amorphous-phase InGaZnO$_{4}$, Zn atom (bonded to 5 O; 2.34 Å from the defect) at interstitial H (charge +1; as a hydroxyl; nearest metals Zn at 2.3 Å, Ga at 2.4 Å, Zn at 2.8 Å, In at 3.0 Å and Ga at 3.1 Å) by r2SCAN (remark: such values missed their lab check; a learned potential made the glass; the structure isn't a minimum in HSE06; includes a lasting rearrangement of the glass) -> quadrupole coupling C_Q of ⁶⁷Zn -11.9 MHz, field-gradient asymmetry η 0.80